DFT results

## TaNb₃P₄ in Pmm2, No. 25
DFT-PBEsol results
density: 7.577 g/cc
mean NN distance: 2.483 Å
a: 3.508 Å
lattice parameter b: 11.49 Å
c-axis lattice parameter: 6.344 Å
⟨d_NN⟩ (P site, 6-fold coordination): 2.539 Å

## Ti₂NbGe₆ in C222, No. 21, (010) biaxial strain, ε = -2%
DFT-r2SCAN results
remark: doubtful
E_strained − E_unstrained: 14.69 meV atom⁻¹

## VFeC in P3m1, No. 156, -0.8% strain applied along the [0001] axis
PW91 results
magnetic moment: 0.38 μ_B/atom

## GeSc₂Se₄ in I-4m2, No. 119
PET-OMat-S (machine-learned potential) results
volume per atom: 23.9 Å3/atom